A neutral missing antimony atom (VSb) (site 2 of 2) in MnPd<sub>12</sub>Sb<sub>3</sub> (space group No. 123) (supercell size: 32 atoms, reference: pure elements) was studied in mBEEF (remark: doubtful: it includes the strain energy of another functional's geometry), where its formation energy equals 2.7 eV. Within mBEEF, Ba<sub>4</sub>CuZn (space group No. 123) (remark: doubtful: it includes the strain energy of another functional's geometry) is found to have a formation energy per atom of -0.1 eV atom⁻¹. Within PET-OMat-S (machine-learned potential), substitutional aluminum on the gallium site (AlGa) in Ca<sub>6</sub>MgGa (space group No. 12) (1 in every 4 substituted) is found to have a substitution energy E<sub>sub</sub> of 0.5 eV. Within PET-OMat-S (machine-learned potential), Fe<sub>4</sub>Ir (space group No. 87) is found to have an isotropic shear modulus μ (Hill approximation) of 87.87 GPa, a VRH Young's modulus of 218.5 GPa, a second-order elastic constant C<sub>11</sub> of 257.4 GPa, a second-order elastic constant C<sub>12</sub> of 70.49 GPa, a second-order elastic constant C<sub>13</sub> of 100.5 GPa and a second-order elastic constant C<sub>33</sub> of 220.5 GPa.